{"formula": "SbSiTe3", "sg": "#148", "xc": "r²SCAN+rVV10", "wavenumber of the softest optical phonon [1/cm]": 40, "maximum phonon frequency ω_max at Γ (with NAC) [1/cm]": 497}
{"formula": "VSnO4", "sg": "#109", "xc": "r²SCAN+U", "wavenumber of the softest optical phonon [1/cm]": 93}
{"formula": "beta-VTeO4", "sg": "P21/c", "xc": "r²SCAN+U", "wavenumber of the softest optical phonon [1/cm]": 56}
{"formula": "MnMgO3", "sg": "#148", "xc": "r²SCAN+U", "wavenumber of the softest optical phonon [1/cm]": 261}
{"formula": "alpha-nickel(II) molybdate", "xc": "r²SCAN+U", "wavenumber of the softest optical phonon [1/cm]": 95}
{"formula": "MoGd2O6", "sg": "#142", "xc": "r²SCAN+U", "wavenumber of the softest optical phonon [1/cm]": 35}
{"formula": "Mo2LaO6", "sg": "#4", "xc": "r²SCAN+U", "wavenumber of the softest optical phonon [1/cm]": 69}
{"formula": "Ca3Fe2Zr2SiO12", "sg": "I41/acd", "xc": "r2SCAN", "wavenumber of the softest optical phonon [1/cm]": 77}
{"formula": "V3CaO8", "sg": "#12", "xc": "r²SCAN+U", "wavenumber of the softest optical phonon [1/cm]": 88}
{"formula": "BaMn2O4", "sg": "Pbcm", "xc": "r²SCAN+U", "wavenumber of the softest optical phonon [1/cm]": 59}
{"formula": "Al2Co3Si3O12", "sg": "#230", "xc": "r²SCAN+U", "wavenumber of the softest optical phonon [1/cm]": 85}